Task: estimate the DFT-PBEsol result for Ga$_{2}$B$_{2}$P$_{3}$Sb (R3m, rhombohedral) (remark: doubtful).
Answer: CBM effective mass 0.36 m₀

Task: estimate the rev-vdW-DF2 result for LiHTe (Pmc21) (+2.25% biaxial strain in the (100) plane).
Answer: CBM effective mass 0.43 m₀